Within phonons alone in PBEsol, at 300 K, Os<sub>4</sub>TaHfSc<sub>2</sub> (P4/mmm) is found to have an electron λ<sub>mfp</sub>(300 K) of 41.3 nm.
Within phonons alone in PBEsol, at 300 K, AlB2-type VB<sub>2</sub> (P6/mmm) is found to have an electron λ<sub>mfp</sub>(300 K) of 10.1 nm.
Within phonons alone in PBEsol, at 300 K, In<sub>2</sub>CsSbAs (Pmmn) is found to have an electron λ<sub>mfp</sub>(300 K) of 10.3 nm.
TbB<sub>2</sub>C<sub>2</sub> (P4/mbm) was studied in phonons alone in PBEsol, at 300 K, where its electron λ<sub>mfp</sub>(300 K) equals 11.5 nm.
Cu<sub>2</sub>Pd<sub>2</sub>Li (R-3m) was studied in phonons alone in r2SCAN, at 300 K, where its electron λ<sub>mfp</sub>(300 K) equals 34.0 nm.
HfScN<sub>2</sub> (P4/mmm) was studied in phonons alone in PBEsol, at 300 K, where its electron λ<sub>mfp</sub>(300 K) equals 12.0 nm.
Within phonons alone in PBEsol, at 300 K, BeTi<sub>3</sub>B<sub>5</sub> (P-62m) is found to have an electron λ<sub>mfp</sub>(300 K) of 20.3 nm.
MgCoAl4 (Pmma) was studied in phonons alone in PBEsol, at 300 K, where its electron λ<sub>mfp</sub>(300 K) equals 13.3 nm.